crystal	symmetry	system	functional	result
tetragonal HgNi₂FeN	P4/mmm, tetragonal	-	r2SCAN	net magnetic moment μ 0.56 μB/atom
orthorhombic Mo₂Nb	Cmcm, orthorhombic	at 6 GPa	HSE06	computed band gap 0.00 eV
cubic PtNbTi₂	Fm3̄m, cubic	-	SevenNet-0 (machine-learned potential)	lowest ω_opt(Γ) (< 0 if imaginary) 88.96 1/cm
trigonal V₂NbSiC₄	P3m1, trigonal	-	WC	electronic DOS in a window of about ±0.2 eV centered on the Fermi energy 0.629 states/eV per atom
tetragonal V₂ZrScP₂	I4mm, tetragonal	-	AM05	computed band gap 0.00 eV
orthorhombic BaTeI	Immm, orthorhombic	-	r2SCAN	me* 0.41 mₑ
trigonal Ga₂Mg₂S₂Se₃	P3̄m1, trigonal	-	rVV10	computed band gap 0.29 eV
rhombohedral SnPbNa₂Cl₆	R3, rhombohedral	-	PBEsol	volume 28.0 Å^3/atom